{"formula": "Si(100)-(2×1), with one H on each dimer atom", "case": "etch step (*Si)2(*SiH)Si(NH2) + HF(g) → (*Si)2SiF(NH2) + *SiH2 (HF breaking the Si-Si dimer bond), 1.18 nm² cell", "xc": "HSE06-D3(BJ)//r²SCAN+rVV10", "remark": "not checked against measurements", "reactant adsorption energy (negative if bound) [eV]": -0.53, "relative energy of the product (separated reactants = 0) [eV]": -1.35}
{"formula": "α-cristobalite SiO2(101) slab terminated by 4.9 single Si–OH groups per nm² of surface", "case": "etch step (*O)SiF3 + NH3(g) → *OH + SiF3(NH2)(g) (NH3 breaking the last Si-O back bond; once the site has reacted with 2 HF), 1.63 nm² cell", "xc": "HSE06-D3(BJ)//r²SCAN+rVV10 with a CCSD(T) cluster correction", "remark": "not checked against measurements", "reactant adsorption energy (negative if bound) [eV]": -0.78, "ΔE (separated reactants → separated products) [eV]": 0.73, "energy of reaction from infinitely separated reactants to surface-bound products prior to desorption [eV]": 0.04, "desorption energy E_des of the volatile product [eV]": 0.69}